Simulation summary

formula & space group & system & functional & result \\
\hline
Ga6Al2AsSb7 & P3m1 & neutral Ga vacancy (site 2 of 6), 48-atom cell, from the pure elements & DFT (r2SCAN) & ΔE$_{f}$ 2.57 eV \\
Ge1 Hg1 Se1(110) surface & Pmn2$_{1}$, No. 31 & thickness t = 16.6 Å & DFT (r2SCAN) & EA 4.48 eV \\
Ag2 Al1 Ba1(10$\bar{1}$0) surface & R$\bar{3}$m, No. 166 & thickness t = 7.9 Å & DFT (r2SCAN) & mean density of states in a window of roughly ±0.2 eV centred on E$_{F}$ 0.604 states/eV per atom \\
Sr2SiO4 & Fddd & - & MACE-MPA-0 (machine-learned potential) & shear modulus (VRH average) 35.02 GPa; Young's modulus (Voigt–Reuss–Hill average) 92.20 GPa; ν$_{VRH}$ 0.316; longitudinal sound speed in the polycrystalline material 5.681 km/s; transverse sound velocity v$_{t}$ of the polycrystalline aggregate 2.945 km/s; Θ$_{D}$ (elastic) 391.9 K \\
Ga3 Ni1 Rh2(101) surface & P4/mmm, No. 123 & thickness t = 11.3 Å & HSE12+SOC & mean density of states in a window of roughly ±0.2 eV centred on E$_{F}$ 0.323 states/eV per atom \\
C9 Ge5 Si2 & P1, No. 1 & antimony atom occupying a germanium lattice site ($\mathrm{Sb_{Ge}}$) (site 2 of 5), 1/15 substitution & DFT (r2SCAN) & substitution energy 1.57 eV \\
Au2ZnGeS4 & Pmn21 & - & PET-OMAD-S (machine-learned potential) & volume per atom 20.7 Å³ per atom \\
barium zinc oxide (BaZnO$_{2}$) & Pna2$_{1}$, No. 33 & (100) facet, thickness t = 6.3 Å & GAM & EA 1.32 eV \\